Computed values

Formula  Space group  Functional  Remark  E_form [eV/atom]  measured
PbSnAu2Ag2O4  C2, No. 5  SevenNet-l3i5 (machine-learned potential)  -  -0.5  -
orthorhombic TaLaO4  -  MS2  doubtful: it includes the strain energy of another functional's geometry  -3.4  -
KHSe  R3m, No. 160  r2SCAN  -  -0.8  KHSe (R-3m): formation enthalpy = -35.9 kcal/mol (298 K)
PbMg2S3  P-3m1, No. 164  HSE06  doubtful: it includes the strain energy of another functional's geometry  -1.2  -